First-principles data

crystal; space group; method; ΔE relative to the P4322 configuration [meV atom⁻¹]
SiGe; Pmma, orthorhombic; GGA-PBEsol; 0.057